First-principles data

Calculations on platinum germanide (Pt4Ge5) (space group P6_3/mmc) with r²SCAN yield an atomic volume of 18.2 Å³/atom.
With r²SCAN, we obtain for rubidium copper vanadium oxide (Rb2CuVO4) (space group C2/m) an atomic volume of 19.2 Å³/atom.
Calculations on Sr3PtN2S2 (space group P-1) with r²SCAN yield an atomic volume of 23.9 Å³/atom.
With r²SCAN, we obtain for yttrium hafnium nickel silicide (YHfNi2Si2) (space group P-6m2) an atomic volume of 16.3 Å³/atom.
Calculations on Co2MnO5(OH) (space group Pmn21) with r²SCAN yield an atomic volume of 8.0 Å³/atom.
Calculations on KV3Si6O17 (space group C2/m) with r²SCAN+U+rVV10 yield an atomic volume of 12.1 Å³/atom.
Calculations on silver arsenide (Ag3As2) (space group P4/mmm) with r²SCAN+rVV10 yield an atomic volume of 18.3 Å³/atom.
With r²SCAN, we obtain for BeCN2 (space group Pca2_1) an atomic volume of 7.7 Å³/atom.
With r²SCAN+rVV10, we obtain for gold phosphide (AuP) (space group Imma) an atomic volume of 20.8 Å³/atom.
With r²SCAN+U, we obtain for Ca3MgFe4(CO3)10 (space group P1) an atomic volume of 10.9 Å³/atom.
Calculations on Sr2Lu2O5 (space group P21/m) with r²SCAN yield an atomic volume of 14.8 Å³/atom.
With r²SCAN, we obtain for titanium molybdenum silicide (TiMoSi2) (space group Pnma) an atomic volume of 14.5 Å³/atom.